Compound, Symmetry, Case, Theory, Work function φ [eV]
PbBi, Fm-3m, "(001) surface, 9.6 Å film", DFT-LDA, 4.5